{"formula": "NH4Au(SCN)2", "sg": "C2/c", "xc": "r2SCAN+rVV10", "m*_DOS (electrons) [m_e]": 3.1, "300 K effective density of conduction-band states N_C [cm^-3]": 1.4e+20, "energy separation between the two lowest conduction bands [eV]": 0.08, "hole mass [m_e]": 0.64, "valence band DOS mass [m_e]": 1.2, "effective density of states for holes at T = 300 K [cm^-3]": 3.2e+19}
{"formula": "CsGaH3", "sg": "P-1", "xc": "r²SCAN", "m*_DOS (electrons) [m_e]": 0.79, "300 K effective density of conduction-band states N_C [cm^-3]": 1.8e+19, "energy separation between the two lowest conduction bands [eV]": 0.66, "hole mass [m_e]": 2.5, "valence band DOS mass [m_e]": 3.6, "effective density of states for holes at T = 300 K [cm^-3]": 1.7e+20}
{"formula": "triclinic C₆H₁₅ClN₂S", "sg": "#2", "xc": "r2SCAN+rVV10", "m*_DOS (electrons) [m_e]": 6.8, "300 K effective density of conduction-band states N_C [cm^-3]": 4.4e+20, "energy separation between the two lowest conduction bands [eV]": 0.04, "hole mass [m_e]": 34, "valence band DOS mass [m_e]": 23, "effective density of states for holes at T = 300 K [cm^-3]": 2.7e+21}
{"formula": "triclinic Li₆Rh₂O₇", "sg": "#2", "xc": "r²SCAN", "m*_DOS (electrons) [m_e]": 7.7, "300 K effective density of conduction-band states N_C [cm^-3]": 5.4e+20, "splitting between the lowest CB and the next like-spin CB [eV]": 0.06, "separation between E_c↑ and E_c↓ [eV]": 1.44, "hole mass [m_e]": 2.8, "valence band DOS mass [m_e]": 2.1}
{"formula": "triclinic ordered Sr₂MgW₀.₂Mo₀.₈O₆", "sg": "#2", "xc": "r²SCAN", "m*_DOS (electrons) [m_e]": 3.3, "300 K effective density of conduction-band states N_C [cm^-3]": 1.5e+20, "energy separation between the two lowest conduction bands [eV]": 0.08, "hole mass [m_e]": 2.7, "valence band DOS mass [m_e]": 8.3, "effective density of states for holes at T = 300 K [cm^-3]": 6e+20}
{"formula": "GdIrZn4", "sg": "F-43m", "xc": "r²SCAN", "m*_DOS (electrons) [m_e]": 2.4, "300 K effective density of conduction-band states N_C [cm^-3]": 9.2e+19, "splitting between the lowest CB and the next like-spin CB [eV]": 0.32, "hole mass [m_e]": 0.19, "valence band DOS mass [m_e]": 0.67, "effective density of states for holes at T = 300 K [cm^-3]": 1.4e+19}
{"formula": "monoclinic AgMnCl₅", "sg": "#9", "xc": "r2SCAN+U+rVV10", "m*_DOS (electrons) [m_e]": 6.5, "300 K effective density of conduction-band states N_C [cm^-3]": 4.2e+20, "splitting between the lowest CB and the next like-spin CB [eV]": 0.39, "hole mass [m_e]": 5.3, "valence band DOS mass [m_e]": 7.8, "effective density of states for holes at T = 300 K [cm^-3]": 5.5e+20}
{"formula": "monoclinic ZnV₂O₄", "sg": "#8", "xc": "r2SCAN+U", "m*_DOS (electrons) [m_e]": 18, "300 K effective density of conduction-band states N_C [cm^-3]": 2e+21, "splitting between the lowest CB and the next like-spin CB [eV]": 0.00, "hole mass [m_e]": 7.3, "valence band DOS mass [m_e]": 6.1, "effective density of states for holes at T = 300 K [cm^-3]": 3.8e+20}
{"formula": "monoclinic CaAsP", "sg": "#9", "xc": "r²SCAN", "m*_DOS (electrons) [m_e]": 1.8, "300 K effective density of conduction-band states N_C [cm^-3]": 5.8e+19, "energy separation between the two lowest conduction bands [eV]": 0.28, "hole mass [m_e]": 0.50, "valence band DOS mass [m_e]": 1.3, "effective density of states for holes at T = 300 K [cm^-3]": 3.6e+19}
{"formula": "trigonal KNiAsF₆", "sg": "#143", "xc": "r2SCAN+U", "m*_DOS (electrons) [m_e]": 11, "300 K effective density of conduction-band states N_C [cm^-3]": 9.3e+20, "splitting between the lowest CB and the next like-spin CB [eV]": 0.08, "separation between E_c↑ and E_c↓ [eV]": 0.93, "hole mass [m_e]": 12, "valence band DOS mass [m_e]": 13}
{"formula": "orthorhombic CaYb₂O₄", "sg": "#62", "xc": "r²SCAN", "m*_DOS (electrons) [m_e]": 13, "300 K effective density of conduction-band states N_C [cm^-3]": 1.2e+21, "splitting between the lowest CB and the next like-spin CB [eV]": 0.00, "separation between E_c↑ and E_c↓ [eV]": 3.05, "hole mass [m_e]": 3.9, "valence band DOS mass [m_e]": 2.6}
{"formula": "monoclinic MgV₂O₄", "sg": "#8", "xc": "r2SCAN+U", "m*_DOS (electrons) [m_e]": 17, "300 K effective density of conduction-band states N_C [cm^-3]": 1.8e+21, "splitting between the lowest CB and the next like-spin CB [eV]": 0.01, "hole mass [m_e]": 6.5, "valence band DOS mass [m_e]": 6.0, "effective density of states for holes at T = 300 K [cm^-3]": 3.7e+20}
{"formula": "6H-CdI₂", "sg": "#164", "xc": "r2SCAN+rVV10", "m*_DOS (electrons) [m_e]": 1.4, "300 K effective density of conduction-band states N_C [cm^-3]": 4e+19, "energy separation between the two lowest conduction bands [eV]": 0.09, "hole mass [m_e]": 1.5, "valence band DOS mass [m_e]": 5.6, "effective density of states for holes at T = 300 K [cm^-3]": 3.4e+20}
{"formula": "C2H2AgN3", "sg": "P-1", "xc": "r2SCAN+rVV10", "m*_DOS (electrons) [m_e]": 0.88, "300 K effective density of conduction-band states N_C [cm^-3]": 2.1e+19, "energy separation between the two lowest conduction bands [eV]": 0.29, "hole mass [m_e]": 5.5, "valence band DOS mass [m_e]": 6.6, "effective density of states for holes at T = 300 K [cm^-3]": 4.2e+20}
{"formula": "monoclinic Li₃Pm₂TbSe₆", "sg": "#12", "xc": "r²SCAN", "m*_DOS (electrons) [m_e]": 1.1, "300 K effective density of conduction-band states N_C [cm^-3]": 3e+19, "energy separation between the two lowest conduction bands [eV]": 0.53, "hole mass [m_e]": 0.75, "valence band DOS mass [m_e]": 1.7, "effective density of states for holes at T = 300 K [cm^-3]": 5.6e+19}
{"formula": "orthorhombic Na₃ScSi₂O₇", "sg": "#62", "xc": "r²SCAN", "m*_DOS (electrons) [m_e]": 0.59, "300 K effective density of conduction-band states N_C [cm^-3]": 1.1e+19, "energy separation between the two lowest conduction bands [eV]": 0.60, "hole mass [m_e]": 2.2, "valence band DOS mass [m_e]": 3.1, "effective density of states for holes at T = 300 K [cm^-3]": 1.3e+20}
{"formula": "monoclinic BiGaSnO₅", "sg": "#15", "xc": "r²SCAN", "m*_DOS (electrons) [m_e]": 1.2, "300 K effective density of conduction-band states N_C [cm^-3]": 3.5e+19, "energy separation between the two lowest conduction bands [eV]": 1.62, "hole mass [m_e]": 1.8, "valence band DOS mass [m_e]": 2.9, "effective density of states for holes at T = 300 K [cm^-3]": 1.2e+20}
{"formula": "monoclinic Cs₃YBi₂S₆", "sg": "#12", "xc": "r2SCAN+rVV10", "m*_DOS (electrons) [m_e]": 0.78, "300 K effective density of conduction-band states N_C [cm^-3]": 1.7e+19, "energy separation between the two lowest conduction bands [eV]": 0.91, "hole mass [m_e]": 1.2, "valence band DOS mass [m_e]": 3.1, "effective density of states for holes at T = 300 K [cm^-3]": 1.4e+20}
{"formula": "monoclinic AlSBr", "sg": "#12", "xc": "r2SCAN+rVV10", "m*_DOS (electrons) [m_e]": 2.0, "300 K effective density of conduction-band states N_C [cm^-3]": 7.3e+19, "energy separation between the two lowest conduction bands [eV]": 0.56, "hole mass [m_e]": 1.6, "valence band DOS mass [m_e]": 6.0, "effective density of states for holes at T = 300 K [cm^-3]": 3.7e+20}
{"formula": "PbIn2Br4", "sg": "C2/m", "xc": "r2SCAN+rVV10", "m*_DOS (electrons) [m_e]": 0.25, "300 K effective density of conduction-band states N_C [cm^-3]": 3.2e+18, "energy separation between the two lowest conduction bands [eV]": 1.41, "hole mass [m_e]": 0.31, "valence band DOS mass [m_e]": 0.32, "effective density of states for holes at T = 300 K [cm^-3]": 4.5e+18}
{"formula": "triclinic C₁₀H₈N₂O₂S₂Sn", "sg": "#2", "xc": "r2SCAN+rVV10", "m*_DOS (electrons) [m_e]": 2.9, "300 K effective density of conduction-band states N_C [cm^-3]": 1.3e+20, "energy separation between the two lowest conduction bands [eV]": 0.07, "hole mass [m_e]": 4.8, "valence band DOS mass [m_e]": 6.5, "effective density of states for holes at T = 300 K [cm^-3]": 4.2e+20}
{"formula": "CsOsO4", "sg": "I41/a", "xc": "r²SCAN", "m*_DOS (electrons) [m_e]": 7.2, "300 K effective density of conduction-band states N_C [cm^-3]": 4.9e+20, "splitting between the lowest CB and the next like-spin CB [eV]": 0.26, "hole mass [m_e]": 17, "valence band DOS mass [m_e]": 21, "effective density of states for holes at T = 300 K [cm^-3]": 2.5e+21}
{"formula": "rhombohedral SrIn₂SnO₆", "sg": "#148", "xc": "r²SCAN", "m*_DOS (electrons) [m_e]": 0.35, "300 K effective density of conduction-band states N_C [cm^-3]": 5.2e+18, "energy separation between the two lowest conduction bands [eV]": 3.31, "hole mass [m_e]": 4.2, "valence band DOS mass [m_e]": 20, "effective density of states for holes at T = 300 K [cm^-3]": 2.2e+21}
{"formula": "Tl3Er3PaS8", "sg": "R-3m", "xc": "r2SCAN+rVV10", "m*_DOS (electrons) [m_e]": 3.5, "300 K effective density of conduction-band states N_C [cm^-3]": 1.6e+20, "splitting between the lowest CB and the next like-spin CB [eV]": 0.00, "hole mass [m_e]": 38, "valence band DOS mass [m_e]": 13, "effective density of states for holes at T = 300 K [cm^-3]": 1.1e+21}
{"formula": "monoclinic C₆H₅FN₂O", "sg": "#14", "xc": "r2SCAN+rVV10", "m*_DOS (electrons) [m_e]": 6.4, "300 K effective density of conduction-band states N_C [cm^-3]": 4e+20, "energy separation between the two lowest conduction bands [eV]": 0.00, "hole mass [m_e]": 3.6, "valence band DOS mass [m_e]": 4.0, "effective density of states for holes at T = 300 K [cm^-3]": 2e+20}
{"formula": "triclinic AgCuPu₂O₈", "sg": "#2", "xc": "r²SCAN", "m*_DOS (electrons) [m_e]": 7.9, "300 K effective density of conduction-band states N_C [cm^-3]": 5.5e+20, "splitting between the lowest CB and the next like-spin CB [eV]": 0.21, "hole mass [m_e]": 4.9, "valence band DOS mass [m_e]": 7.1, "effective density of states for holes at T = 300 K [cm^-3]": 4.7e+20}
{"formula": "triclinic CuFe₂H₂As₂O₁₀", "sg": "#2", "xc": "r2SCAN+U", "m*_DOS (electrons) [m_e]": 7.6, "300 K effective density of conduction-band states N_C [cm^-3]": 5.3e+20, "splitting between the lowest CB and the next like-spin CB [eV]": 0.06, "hole mass [m_e]": 9.7, "valence band DOS mass [m_e]": 8.4, "effective density of states for holes at T = 300 K [cm^-3]": 6.1e+20}
{"formula": "monoclinic KI₂", "sg": "#12", "xc": "r2SCAN+rVV10", "m*_DOS (electrons) [m_e]": 4.0, "300 K effective density of conduction-band states N_C [cm^-3]": 2e+20, "energy separation between the two lowest conduction bands [eV]": 2.38, "hole mass [m_e]": 0.59, "valence band DOS mass [m_e]": 2.8, "effective density of states for holes at T = 300 K [cm^-3]": 1.1e+20}
{"formula": "rhombohedral KLi₂CeBr₆", "sg": "#146", "xc": "r2SCAN+U", "m*_DOS (electrons) [m_e]": 39, "300 K effective density of conduction-band states N_C [cm^-3]": 6.1e+21, "splitting between the lowest CB and the next like-spin CB [eV]": 0.00, "separation between E_c↑ and E_c↓ [eV]": 0.85, "valence band DOS mass [m_e]": 24, "effective density of states for holes at T = 300 K [cm^-3]": 3e+21}
{"formula": "rhombohedral Cm₂H₄Se", "sg": "#166", "xc": "r²SCAN", "m*_DOS (electrons) [m_e]": 6.2, "300 K effective density of conduction-band states N_C [cm^-3]": 3.9e+20, "splitting between the lowest CB and the next like-spin CB [eV]": 0.26, "hole mass [m_e]": 0.44, "valence band DOS mass [m_e]": 0.86, "effective density of states for holes at T = 300 K [cm^-3]": 2e+19}
{"formula": "BaBe2CoF8", "sg": "C2/m", "xc": "r2SCAN+U", "m*_DOS (electrons) [m_e]": 21, "300 K effective density of conduction-band states N_C [cm^-3]": 2.4e+21, "splitting between the lowest CB and the next like-spin CB [eV]": 1.00, "separation between E_c↑ and E_c↓ [eV]": 1.27, "valence band DOS mass [m_e]": 20, "effective density of states for holes at T = 300 K [cm^-3]": 2.2e+21}
{"formula": "tetragonal InP", "sg": "#136", "xc": "r2SCAN+rVV10", "m*_DOS (electrons) [m_e]": 0.093, "300 K effective density of conduction-band states N_C [cm^-3]": 7.1e+17, "energy separation between the two lowest conduction bands [eV]": 0.55, "hole mass [m_e]": 0.70, "valence band DOS mass [m_e]": 1.4, "effective density of states for holes at T = 300 K [cm^-3]": 4.3e+19, "measured": "InP (F-43m): hole mass = 0.56 m_e (300 K)"}